First-principles data

PBEsol on HSE06 geometries gives the Ti interstitial (Ti_i) in diamond cubic silicon (space group Fd-3m, cubic) (charge q = 0, electron spin 1, symmetry ≈ C_3v) (remark: the ground state is unsure) a spin population summed over all Si atoms of 1.28 electrons and a spin population summed over all Ti atoms of 0.72 electrons.